[GFN1-xTB (tight binding)] SnGeSi14 [Amm2, No. 38]: shear modulus (Hill average) = 42.91 GPa, Young's modulus (Hill average) = 109.6 GPa, highest zone-centre vibration of the computed cell = 464.8 cm⁻¹, energy of mixing from GeSi7 and SnSi7 in the I-42m structure = -1.468 meV/atom
[PET-OMAD-S+D3(BJ) (machine-learned potential)] TiSn2S6 [C2/m]: shear modulus (Hill average) = 28.79 GPa, Young's modulus (Hill average) = 71.79 GPa